Computed values

optB88-vdW//rev-vdW-DF2 run on the reaction CH3CH2CH2* → CH3CHCH2* + H* on Cu(111) (remark: not checked against measurements) finished: reaction energy (each species adsorbed separately) = 0.02 eV
RPBE//rev-vdW-DF2 run on the reaction PO* → O* + P* on Al/Ni-terminated NiAl(110) (remark: not checked against measurements) finished: reaction energy (each species adsorbed separately) = -0.71 eV
r2SCAN+rVV10//rev-vdW-DF2 run on conversion of adsorbed Cp to adsorbed CHCHCHCHCH on Ru(0001) (remark: not checked against measurements) finished: reaction energy (each species adsorbed separately) = -0.25 eV
r2SCAN on r2SCAN+rVV10 geometries run on amorphous carbon-doped silicon oxide (SiCOH) with a methyl/Si molar ratio of unity (represented by Si22C22O33H66), reaction Si-O + H2 → Si-H + H-O of one molecule with one Si-O bond, at a typical Si–O–Si linkage of 148°, breaking bond 1.63 Å, target Si bonded to 3 O and 1 C, leaving O to 2 Si (remark: the same calculation in r2SCAN+rVV10 missed its lab check on reaction energies; the glass is a bond-switching model) finished: reaction energy (from the free gas and the empty glass, negative if favourable) = 1.35 eV
RPBE//rev-vdW-DF2 run on the reaction BHF2* → BF2* + H* on W(110) (remark: not checked against measurements) finished: reaction energy (each species adsorbed separately) = -0.10 eV
ωB97M-V//r2SCAN+rVV10 with a CCSD(T) cluster correction run on methylated a-SiO2 (SiOCH model) with 2.8 Si-CH3 and 1.4 OH per nm², reaction EtSH → SEt* + H* (by S-H scission, opening one of the surface's Si-O bonds; EtSH = ethanethiol), 1.45 nm² periodic slab model (remark: not checked against measurements; one patch of a glass that a learned potential made; the slab may have a lower form) finished: reaction energy (from the separated reactants to the adsorbed products) = -0.32 eV
RPBE//rev-vdW-DF2 run on the reaction Rh(C2H4)(acac)* → Rh(acac)* + C2H4* on Rh(211), acac: acetylacetonate (remark: this method puts whole depositions too far uphill) finished: reaction energy (each species adsorbed separately) = -0.60 eV
rev-vdW-DF2 run on reaction CH3NCH2* → CH3NCH* + H* on Si-terminated ZrSi2(021) (axes c < a < b) (remark: not checked against measurements) finished: reaction energy (each species adsorbed separately) = -0.29 eV
rev-vdW-DF2 run on the reaction AlHBr2* → AlHBr* + Br* on Al/Sc-terminated Al3Sc(111) (remark: this method puts whole depositions too far uphill) finished: reaction energy (each species adsorbed separately) = -0.27 eV
HSE06-D3(BJ)//r2SCAN+rVV10 run on clean amorphous Al2O3, reaction HfCl4 → HfCl3* + Cl*, 1.11 nm² periodic slab model (remark: not checked against measurements; one patch of a glass that a learned potential made) finished: reaction energy (from the separated reactants to the adsorbed products) = -3.43 eV
r2SCAN+rVV10//rev-vdW-DF2 run on surface reaction C2H5_ads → CH3CH_ads + H_ads on single-crystal Ni(111) (remark: not checked against measurements) finished: reaction energy (each species adsorbed separately) = -0.15 eV
rev-vdW-DF2 on r2SCAN+rVV10 geometries run on HfO2 in non-crystalline form, reaction Hf-O + H2O → Hf-OH + H-O of one molecule with one Hf-O bond, breaking one 2.08 Å bond, chosen for its low saddle-point energy, between an attacked Hf with 6 O ligands and a leaving O linking 3 Hf at 106° and 147° to the bond (remark: the same calculation in r2SCAN+rVV10 missed its lab check on reaction energies; a learned potential made the glass; other bonds change too; the search is unsure in glasses with a metal; the attacked bond doesn't fully break) finished: reaction energy (from the free gas and the empty glass, negative if favourable) = -0.56 eV
RPBE//rev-vdW-DF2 run on surface reaction Ir(cyclo[C(CH2)CHCHCHCH])(chd)(ads) → Ir(chd)(ads) + cyclo[C(CH2)CHCHCHCH](ads) on Ir(211), chd: 1,3-cyclohexadiene (remark: this method puts whole depositions too far uphill; a pose with a barely broken bond is lower) finished: reaction energy (each species adsorbed separately) = -0.92 eV
optB88-vdW//rev-vdW-DF2 run on surface reaction SiF2CH3(a) → CH3(a) + SiF2(a) on Si-terminated MnP-structured RhSi(011) (axes b < a < c) (remark: not checked against measurements) finished: reaction energy (each species adsorbed separately) = -0.45 eV
r2SCAN+rVV10//rev-vdW-DF2 run on reaction Ni(tmeda)Cl2* → Ni(CH3N(CH3)CH2CHN(CH3)CH3)Cl2* + H* on Si-terminated NiSi2(111), tmeda: tetramethylethylenediamine (remark: this method puts whole depositions too far uphill; may be bound too weakly, as this method favours another spin) finished: reaction energy (each species adsorbed separately) = 0.55 eV
RPBE//rev-vdW-DF2 run on surface reaction CHCCHCHCC_ads → CCCHCHCC_ads + H_ads on single-crystal Mo(111) (remark: not checked against measurements) finished: reaction energy (each species adsorbed separately) = -0.25 eV
r2SCAN+rVV10//rev-vdW-DF2 run on SiF3N(CH3)2* → SiF2N(CH3)2* + F* on the Si-terminated (10-11) surface of hexagonal MoSi2 (remark: not checked against measurements) finished: reaction energy (each species adsorbed separately) = -0.74 eV
RPBE//rev-vdW-DF2 run on reaction Ru(CH3NC(CH3)NCH2)(Me-amd)* → Ru(Me-amd)* + CH3NC(CH3)NCH2* on Ru/Si-terminated CsCl-type RuSi(110), Me-amd: N,N'-dimethylacetamidinate (remark: this method puts whole depositions too far uphill) finished: reaction energy (each species adsorbed separately) = -0.13 eV
RPBE//r2SCAN+rVV10 run on fluorinated β-phase Ga2O3(010) with 11.6 F per square nanometre, ligand transfer F* + NbCl5 → Cl* + NbFCl4, which hands Cl to a top Ga atom (originally bonded to 3 F and 2 O), in-plane supercell area: 1.37 nm2 (remark: not checked against measurements; the ligand ends on another atom; the surface is metastable, as it has a lower form) finished: reaction energy (from the separated reactants to the separated products) = -0.47 eV, desorption energy of the gaseous product = -0.83 eV
optB88-vdW//rev-vdW-DF2 run on MoO2Cl2* + SiH3* -> MoO2Cl* + SiH3Cl* on Si-terminated Mo5Si3 (110) (remark: this method puts whole depositions too far uphill) finished: reaction energy (each species adsorbed separately) = 0.12 eV
r2SCAN+rVV10//rev-vdW-DF2 run on surface reaction CH3C(CH)O* + O* ⟶ CH3C(C)O* + OH* on the Co(0001) slab (remark: not checked against measurements) finished: reaction energy (each species adsorbed separately) = 0.76 eV
optB88-vdW//r2SCAN+rVV10 run on NH2/NH-terminated amorphous Si3N4 (4.3 NH2/nm², 4.3 NH/nm²), reaction [C4H10O3Si]H* + HfCp(NMe2)3 → [C4H10O3Si]Hf(C5H5)(NMe2)2* + HNMe2 (HfCp(NMe2)3 = (cyclopentadienyl)tris(dimethylamido)hafnium) at a full inhibitor layer of butyltrihydroxysilane (bound by Si(nBu)(OH)3 + NH2* → SiC4H11O3* + NH3; 3.4 per nm²), 1.16 nm² periodic slab model (remark: not checked against measurements; its edge-sharing tetrahedra may be unusually reactive; one patch of a glass that a learned potential made; the slab has a lower form) finished: reaction energy (from the separated reactants to the adsorbed products) = -0.56 eV
optB88-vdW//r2SCAN+rVV10 run on amorphous TiO2 surface bearing 4.1 OH groups per nm², reaction Mo(CO)6 → Mo(CO)5* + CO, 1.46 nm² periodic slab model (remark: not checked against measurements; one patch of a glass that a learned potential made) finished: reaction energy (from the separated reactants to the adsorbed products) = -0.05 eV, reaction energy (from the separated reactants to the separated products) = 0.19 eV, desorption energy of the gaseous product = 0.25 eV
RPBE//rev-vdW-DF2 run on CuI* + * → Cu* + I* on Al-terminated θ-CuAl2(001), with * a surface site (remark: this method puts whole depositions too far uphill; the surface itself rearranges) finished: reaction energy (each species adsorbed separately) = 0.34 eV